Within DFT (PBE), monoclinic Ga$_{5}$InN$_{6}$ (P2/m, #10) (remark: doubtful: it includes the strain energy of another functional's geometry) is found to have a formation energy from the elements of 0.11 eV per atom.